Calculated properties

We ran GGA-PBEsol on magnesium hexafluorotitanate (MgTiF6) (C2/m) and found that its static dielectric constant κ is 6.3.
When CuInSnS4 (I-4) is calculated with r²SCAN, the electron band mass is 0.19 m_0.